DFT results

compound; space group; system; functional; result
Ge3 Si8 Sn9; C2; +1% uniaxial strain along [001]; r²SCAN; "a-axis lattice constant 5.964 angstrom; cell length b 29.87 angstrom; c-axis lattice parameter 6.041 angstrom; ρ 4.663 g/cm³; ⟨dNN⟩ 2.552 angstrom; shortest center-to-vertex distance in the Si coordination polyhedron 2.451 angstrom"
Cd1 Cu2 Ge1 Se3 Te1; Cm; -; r²SCAN; "a-axis lattice constant 8.334 angstrom; cell length b 8.303 angstrom; c-axis lattice parameter 6.980 angstrom; ρ 5.742 g/cm³; ⟨dNN⟩ 2.465 angstrom; angle β between the conventional lattice vectors a and c 125.9 degrees"